Calculated properties

- FeCo₂NiPd₄ (Pm): EAM (force field) bulk modulus B 179 GPa
- Hf₂N₂S (P6₃/mmc): SevenNet-l3i5 (machine-learned potential) bulk modulus B 166 GPa
- Zn3Si2GeN6 (C2/m): PBEsol bulk modulus B 237 GPa
- Ta₆C₂N (P312): MACE-MPA-0 (machine-learned potential) bulk modulus B 284 GPa